NaCuTiF6 in P312; DFT-HSE06; volume 12.7 Å³ per atom
Y4AsTe3 in Cmmm, neutral Te vacancy (V_Te) (site 2 of 2), 32-site supercell; DFT-r2SCAN; density of states within about 0.4 eV of the Fermi level 0.480 states/eV per atom
WInO4 in I41/a; DFT-r2SCAN; density of states within about 0.4 eV of the Fermi level 0.386 states/eV per atom
Ca2PtO4 in Pbam, N substituting for O (N_O) (next to 2 Pt), 1 out of 16; DFT-PBEsol; computed gap between filled and empty levels 0.244 eV